Simulation summary

## Se1 Te1 Tl1 Y1 [P-6m2]
PBEsol results
me*: 0.70 m_0

## Y3Sc2InN6 [Pmm2]
LDA results
remark: doubtful
me*: 0.22 m_0

## Zn5S4Se [I-4]
PBEsol results
me*: 0.15 m_0

## Co1 Cs2 F1 S2 [P-3m1]
PBEsol results
remark: doubtful: a label or description may not fit the structure that was computed
me*: 0.93 m_0

## ordered Rb0.5Li0.5Br [Immm]
PBEsol+D3 results
me*: 0.36 m_0

## S1 Te1 W1 [Pm], ultrathin sheet, 1-layer slab
WC results
me*: 0.37 m_0

## Cd1 O3 Sb1 [R3]
TM results
me*: 1.12 m_0

## Cd2 Cu1 Ga1 S2 Te2 [C2]
PBEsol+D3 results
me*: 0.08 m_0

## potassium rubidium lithium telluride (KRb3Li4Te4) [I4mm]
AK13 results
me*: 0.74 m_0

## hafnium zirconium tin oxide (HfZr2SnO8) [P-42m]
HSE06 results
me*: 1.10 m_0

## tin gold fluoride (SnAu2F8) [P-1]
r²SCAN+D3(BJ)-ATM results
remark: doubtful
me*: 3.66 m_0

## uranyl difluoride (UO2F2) [R-3m]
HSE06+D3(BJ) results
remark: doubtful
me*: 7.52 m_0

## Cl2 Pt1 S2 [C2/m]
r²SCAN+rVV10 results
remark: doubtful
me*: 0.96 m_0

## Mg6 Se1 Te5 [C2/m]
HSE12 results
remark: doubtful
me*: 0.23 m_0

## double perovskite La2NiTiO6
optPBE-vdW results
remark: doubtful
me*: 1.10 m_0

## As2 Bi2 Ca1 O12 Pb1 [C2]
PBEsol results
me*: 0.70 m_0